DFT results

At the DD-r²SCAN + one-dimensional multiphonon theory with HSE06 coupling level, a F interstitial (F_i) in alpha-GaN (net spin 1 μB at charge 0 and 0 μB at charge -1) (remark: one charge is never the lowest (negative U); such values missed their lab check badly, and real capture can be far faster) shows a direct multiphonon capture cross-section at 300 K (electron capture at charge 0) of 1.1e-19 cm².
At the r²SCAN + one-dimensional multiphonon theory with HSE06 coupling level, a Ti interstitial (Ti_i) in baddeleyite-type HfO2 (net spin 0 μB at charge +4 and 1 μB at charge +3) (remark: from an extrapolated curve; other routes probably dominate; such values missed their lab check badly, and real capture can be far faster) shows a direct multiphonon capture cross-section at 300 K (electron capture at charge +4) of 4e-21 cm².
At the HSE06 + one-dimensional multiphonon theory level, Pt at the Si position (Pt_Si) in 4H-CSi (on the hexagonal site of Si, net spin 2 μB at charge 0 and 3 μB at charge -1) (remark: the spin is unsure; from an extrapolated curve; other routes probably dominate; such values missed their lab check badly, and real capture can be far faster) shows a direct multiphonon capture cross-section at 300 K (hole capture at charge -1) of 1.9e-22 cm², a direct multiphonon capture cross-section at 150 K (hole capture at charge -1) of 2.1e-22 cm², a direct multiphonon capture cross-section at 450 K (hole capture at charge -1) of 3.6e-22 cm², a direct multiphonon capture coefficient at 300 K (hole capture at charge -1) of 1.7e-15 cm³/s and an activation energy of the capture cross-section near 300 K (hole capture at charge -1) of 0.02 eV.
According to DD-r²SCAN + one-dimensional multiphonon theory with HSE06 coupling, the H–C complex (H_i–C_Si) in beta-N4Si3 (net spin 1 μB at charge -2 and 0 μB at charge -3, in a metastable form at charge -3) (remark: it has rearranged away from the named sites; one charge is never the lowest (negative U); from an extrapolated curve; other routes probably dominate; depends on where the coupling is taken; such values missed their lab check badly, and real capture can be far faster) has a direct multiphonon capture cross-section at 300 K (hole capture at charge -3) of 6e-23 cm².